First-principles data

formula & symmetry & theory & remark & result \\
\hline
Br3 Cl3 Cs1 Nb1 & R3m, rhombohedral & r²SCAN+rVV10 & - & mean Bader basin volume (Cs) 35.9 Å³; mean Bader basin volume (Nb) 11.3 Å³; mean Bader basin volume (Br) 37.0 Å³; mean Bader basin volume (Cl) 32.6 Å³ \\
La4Pd3Au & Pmm2 & r²SCAN & metallic, and in good metals electrons carry most of the heat & bulk over shear modulus 4.28; longitudinal sound speed 3.29 km/s; transverse sound speed 1.39 km/s; mean sound speed 1.57 km/s; Debye temperature 157 K; minimum lattice thermal conductivity 0.38 W/(m K) \\
Er1 Ge2 Ni2 & I4/mmm, tetragonal & r²SCAN & - & interband ε2 (0.5 eV) 53; interband ε2 (0.75 eV) 32; interband ε2 (1 eV) 22; interband ε2 (1.25 eV) 13; interband ε2 (1.5 eV) 11; interband ε2 (2 eV) 9.3 \\
Ba5Ga4Te4S7 & Imm2 & r²SCAN+rVV10 & - & computed least direct gap 1.44 eV; computed band gap with spin-orbit coupling 1.38 eV \\
Sr3Co2TaO9 & C2 & r²SCAN+U & - & electron density of states mass 2.5 m_e; effective density of conduction states at 300 K 1e+20 per cm³; distance to the next conduction band of its spin 0.73 eV; hole mass 1.0 m_e; hole density of states mass 1.8 m_e; effective density of valence states at 300 K 6.1e+19 per cm³ \\
Cl7 Cr1 In4 & C2/m, monoclinic & r²SCAN+U+rVV10 & - & magnetic moment 0.3 μB per atom \\
Bi1 Mg4 Sn1 & C2/m, monoclinic & r²SCAN & - & resistivity times mean free path along worst axis 32.9 ×10⁻¹⁶ Ω m² \\
Ni2GeO4 & Fd-3m & HSE & - & computed band gap 3.9 eV \\